DFT results

With r2SCAN, we obtain for Ag1 As2 La1 (P4/nmm) an atomic volume of 22.7 Å³ per atom. With HSE06, we obtain for Cr1 N2 Nd2 S1 (Pmmn) (remark: 4f moments left out) a magnetic moment per atom of 0.00 μB per atom.